Calculated properties

Within r²SCAN+U, Sc₃WO₇ [C222₁] is found to have an atomic volume of 11.4 Å3/atom.
Within r²SCAN+rVV10, Sc4GeS2 [Cmcm] is found to have a net magnetic moment μ of 0.00 μB/atom.
a (100)-oriented CaZnSn₂As₄ surface [I4̄] was studied in r²SCAN+rVV10, where its IP equals 4.89 eV.
a (112̄0)-oriented YRh₃ surface [P6₃/mmc] was studied in r2SCAN, where its E_vac − EF equals 3.89 eV.